crystal; symmetry; system; functional; remark; result
amorphous Ga-Zn mixed oxide with a molar Ga-to-Zn ratio of 1:5; -; "Zn atom (bonded to 5 O; to 4 O without the defect; 2.51 Å from the defect) at interstitial H (charge +1; as a hydroxyl; nearest metals Zn at 2.4 Å, Zn at 2.4 Å, Zn at 2.5 Å, Zn at 2.5 Å and Zn at 2.7 Å)"; DFT-r2SCAN; "such values missed their lab check; a learned potential made the glass"; "electric quadrupole interaction constant C_Q(⁶⁷Zn) -20.0 MHz; η (EFG) 0.73"
4H-SiC; P6₃mc; vacancy–Mg complex (V_Si–Mg_Si), on the quasi-cubic site of Si and the quasi-cubic site of Si, net spin 1 μB at charge -1 and 2 μB at charge -2, in a metastable form at charge -2; DFT-HSE06; "the same atoms are lower as another defect; may be a broken-symmetry spin state; the spin is unsure; the pair isn't bound at some charges; such barriers missed their lab check, and real ones can be far lower"; "classical electron trapping barrier from configuration-coordinate potential energy curves, defect charge -1 before capture 1.88 eV; Marcus electron-capture barrier, q = -1 0.61 eV; Marcus activation energy for hole capture by the defect in charge state -2 1.01 eV"
interstitial Cu near the interface of amorphous Al2O3 on amorphous InGa3Zn2O8; -; 1.0 Å into the amorphous InGa3Zn2O8 from interface 2, bonded to 4 O at charge +3, bonded to 2 O at charge +1, Fermi level at the VBM of amorphous InGa3Zn2O8, against fcc Cu; DFT-r2SCAN; "one site in one model; includes a wider rearrangement of the stack; the defect moves or rebonds away from this site; not converged with the cell's size; not checked against measurements"; "ΔEf, charge state +3 -2.55 eV; ΔEf, charge state +2 -2.38 eV"
the reaction AlH(acac)* → Al(acac)* + H* on Al-terminated Ni2Al3(10-11); -; acac: acetylacetonate; rev-vdW-DF2; an earlier saddle may be higher; "Al-H separation at the saddle point for the dissociating bond 3.44 angstrom; magnitude of the TS imaginary frequency with the slab atoms held fixed 286 cm^-1; net Bader charge of the adsorbate at the transition state -2.34 e; ΔZPE‡ (forward) -0.07 eV"
clean W(110) surface after addition of 4.7 F/nm²; -; recoil ejection of WF from the surface, kick along the outward normal to the group WF as a whole with ligands that it shared with its neighbours, which has 10 W-W, 1 W-F and 1 F-W bonds to the surface and whose W lies 1.52 Å below the highest atom, 0.85 nm² cell at 0 K, one trajectory after a recoil of 11.75 eV; r²SCAN molecular dynamics; -; "magnetization integrated over the atomic spheres of the WF at 175.04 fs 3.69 μB; magnetization integrated over the atomic spheres of the WF at 233.88 fs 3.88 μB"
aqueous cleavage of the Si-O bond of Si(NH2)2(OH)-OSiH3 (a cluster model of silicon oxynitride) by HO2⁻ (keeping its O-O bond); -; 3 further explicit waters, etchant at 1 mol/L, associative path; ωB97M-V/SMD//B3LYP-D4; this method missed its lab check; "Eel(reactant complex) − Eel(separated reactants) -69.5 kJ mol⁻¹; ΔE_elec of TS1 (Si–O formation, H transfer) vs. separated reactants -26.1 kJ mol⁻¹; electronic energy change from the separated reactants to the first intermediate (adduct) -63.5 kJ mol⁻¹; TS2 electronic energy (H transfer, vs. free reactants) -38.1 kJ mol⁻¹; ΔEel(separated reactants → adduct IM2) -80.9 kJ mol⁻¹; Eel(TS3, Si–O forming) − Eel(separated reactants) -40.2 kJ mol⁻¹"
GaN(10-10), with one NH2 on each top Ga and one H on each top N, after replacing 2.0 NH2 per nm² by Br; -; reaction NH2(surface) + HBr(g) → Br(surface) + NH3(g), 0.99 nm² cell; r²SCAN+rVV10; not checked against measurements; "ΔEr averaged over coverage from 0 to this value -1.20 eV; mean ΔE_rxn from 1.0 nm⁻² up to this coverage -1.18 eV"
ZrSiO4; I41/amd; Cr on Zr's site; DFT-HSE06; -; "minimum Cr–O interatomic distance in charge state -2 2.14 angstrom; off-centre displacement of the Cr atom at charge -2 0.01 angstrom"
alpha-Al2O3; R-3c; C on Al's site next to La on Al's site, charge -2, C1 symmetry; DFT-r2SCAN; -; "mean separation of the defect's carbon atom from 2 neighbouring oxygen atoms 1.429 angstrom; total spin moment m_spin 1 μB"
Si(111), each top Si atom capped by one F, after adsorption of 6.9 F nm⁻²; -; removal of one surface atom as SiF4(g), 1.15 nm² cell; r²SCAN+rVV10; "not checked against measurements; a rebuilt layer, which a real surface needn't reach; an upper bound"; removal energy at the easiest site found, with any ligands taken from the surface 1.06 eV
O₂* → 2 O* on Ru(0001) with 1.3 nm⁻² of preadsorbed hexafluoroacetylacetonate; -; 1.59 nm² cell, hfac: hexafluoroacetylacetonate; r²SCAN+rVV10//rev-vdW-DF2; "the same calculation in rev-vdW-DF2 missed its lab check on clean surfaces' barriers; an adsorbed state may be short-lived; it may split as it lands; no saddle was found on the path"; energy barrier of the proposed pathway from the adsorbed reactant 0.00 eV
bare CoSi2(111), ending in a Si-Co-Si trilayer; -; "C atom (bonded to 3 H and N; one of 6 alike) of intact adsorbed ZrCp(NMe2)3, coverage 0.91 per nm²"; r²SCAN on r²SCAN+rVV10 geometries; partly dissociated, with a bond stretched by over 18%; "Bader atomic charge q(C) in the electronic ground state 0.24 e; peak-to-peak variation of the initial-state carbon 1s shift among like atoms 0.32 eV"